When BaIrInGe (barium iridium indium germanide) (P4/nmm) is calculated with r2SCAN, the electrons per atom (filled shells, Ba 5p) is 6.0, the band centre from the Fermi level (filled shells, Ba 5p) is -14.09 eV, the electrons per atom (filled shells, Ir 5d) is 8.2, the band centre from the Fermi level (filled shells, Ir 5d) is -3.04 eV, the electrons per atom (filled shells, In 5s) is 1.3 and the band centre from the Fermi level (filled shells, In 5s) is -5.18 eV.